CaBi3O4Br3 (I4mm)
functional: hybrid DFT (HSE06)
theoretical VBM–CBM gap: 1.80 eV

SrFe2Si2 (I4/mmm)
functional: DFT (r2SCAN)
theoretical VBM–CBM gap: 0.00 eV

NaTlB2Br8 (R-3)
functional: r2SCAN+rVV10
theoretical VBM–CBM gap: 4.85 eV

C8H8HgN4S2 (Fdd2)
functional: hybrid DFT (HSE06)
theoretical VBM–CBM gap: 3.85 eV

In2NpBr4Cl2 (C2/m)
functional: r2SCAN+U
theoretical VBM–CBM gap: 1.58 eV

Bi2CuO4 (I4cm)
functional: hybrid DFT (HSE06)
theoretical VBM–CBM gap: 3.27 eV
expt.: Bi2CuO4 (P4/ncc): band gap 1.48 eV

Li3Ag2Cl6 (C2/m)
functional: hybrid DFT (HSE06)
theoretical VBM–CBM gap: 0.00 eV

ordered NaNbSe0.5S1.5 (P3m1)
functional: hybrid DFT (HSE06)
theoretical VBM–CBM gap: 1.07 eV

Tl3TmSc2Te6 (C2/m)
functional: r2SCAN+rVV10
remark: 4f levels left out
theoretical VBM–CBM gap: 0.34 eV

MgMoF5 (P21/c)
functional: hybrid DFT (HSE06)
theoretical VBM–CBM gap: 3.96 eV

KCe2CuSe4 (Cmcm)
functional: r2SCAN+rVV10
theoretical VBM–CBM gap: 0.44 eV

CsSb4O6I (P6/mmm)
functional: hybrid DFT (HSE06)
theoretical VBM–CBM gap: 3.29 eV